* ordered Al0.25In0.5Ga0.25Te0.5Se0.25S0.25 (Cm): optB86b-vdW (remark: doubtful: it includes the strain energy of another functional's geometry) In3GaTe2SeS–Al3GaTe2SeS mixing energy (Cm endmembers as reference) 2.545 meV atom⁻¹
* Al2InGaTe2SeS (Cm): LAK (remark: doubtful: it includes the strain energy of another functional's geometry) In3GaTe2SeS–Al3GaTe2SeS mixing energy (Cm endmembers as reference) -3.723 meV atom⁻¹